First-principles data

WHfS4 (#164) was studied in r²SCAN+D3(BJ), where its mass per unit volume equals 6.825 g/cm³, its avg. NN distance rNN equals 2.475 Å, its lattice parameter along the a axis equals 3.338 Å, its cell length c equals 24.73 Å and its mean distance d_avg of the 6 nearest atoms from the Hf site equals 2.506 Å.

ordered Hf0.5Zr0.5O2 (#65) was studied in LDA, where its mass per unit volume equals 7.512 g/cm³, its avg. NN distance rNN equals 2.066 Å, its lattice parameter along the a axis equals 6.779 Å, its b-axis lattice constant equals 6.793 Å, its cell length c equals 3.203 Å and its mean distance d_avg of the 6 nearest atoms from the Zr site equals 2.084 Å.

Ba2NbSnO6 (P4/mmm) was studied in PBE, where its mass per unit volume equals 6.513 g/cm³, its avg. NN distance rNN equals 2.231 Å, its lattice parameter along the a axis equals 4.193 Å, its cell length c equals 8.444 Å and its mean distance d_avg of the 6 nearest atoms from the Nb site equals 2.052 Å.

ZrAl2Pb (#25) was studied in PBE, where its mass per unit volume equals 6.846 g/cm³, its avg. NN distance rNN equals 2.963 Å, its lattice parameter along the a axis equals 3.142 Å, its b-axis lattice constant equals 5.129 Å, its cell length c equals 5.304 Å and its mean distance d_avg of the 12 nearest atoms from the Pb site equals 3.138 Å.